Calculated properties

orthorhombic iron disilicide was studied in PBE+D3, where its magnetic moment equals 0.00 μB/atom. Within LDA, face-centered cubic iridium is found to have a magnetic moment of 0.00 μB/atom. Within PBEsol, tetragonal Mn2Sb (P4/nmm) is found to have a magnetic moment of 0.53 μB/atom. In experiments on Mn2Sb (P4/nmm), the saturation moment per atom is 0.624 μB. B2 RhGd was studied in HSEsol, where its magnetic moment equals 3.45 μB/atom. Measurements on RhGd (phase not stated) find a saturation moment per atom of 3.3 μB (4.2 K).